crystal	symmetry	case	theory	remark	result
V6SnPb	Pm-3	using the V6AlSn cell parameters	HSE06	-	VRH Poisson's ratio 0.424
ReW3O12	Im-3m	-	PBEsol+U	-	density of states within about 0.4 eV of the Fermi energy 0.124 states/eV per atom
C10H10Cl4N2Pt	C2/m	-	mBEEF	doubtful: it includes the strain energy of another functional's geometry	heat of formation -0.22 eV per atom
HfTi3MoC5	R3m	-	r²SCAN	-	heat of formation -0.86 eV per atom